Computed values

Calculations on three-coordinate F with two Sc neighbors in the HfO2 layer of a HfO2 (2.3 nm)/SiO2 (1 nm) gate stack with an interface dipole of +0.2 V with VASP (HSE06 single points, Freysoldt) yield a binding energy (BE) of 0.888 eV, a log10 of the gate threshold voltage drift in mV of -1.33, a log10 gate leakage (A/cm^2) of -2.59 and a log10 of the RTN magnitude in µV of 2.01.
Calculations on H2O adsorbed on LiCl(001) under −1% strain with CCSD(T) embedded in MP2 and periodic PBE-D3 yield a binding energy (BE) of 0.475 eV.